First-principles data

PbSn2SSe2 (space group P3m1), substitutional antimony impurity at the lead site (Sb_Pb), substitution level 1/4
functional: DFT-PBEsol
substitution energy: 1.3 eV

PtSeTe (space group P3m1), substitutional aluminum impurity at the platinum site (Al_Pt), substitution level 1/9
functional: PET-OMat-S (machine-learned potential)
remark: doubtful: it includes the strain energy of another functional's geometry
substitution energy: 0.0 eV

cristobalite-type GeO2 (space group P41212), substitutional bismuth impurity at the germanium site (Bi_Ge), substitution level 1/8
functional: DFT-PBE
remark: doubtful
substitution energy: 2.9 eV

GaP (space group P3m1), substitutional carbon impurity at the phosphorus site (C_P), substitution level 1/18
functional: MACE-MPA-0 (machine-learned potential)
substitution energy: 2.3 eV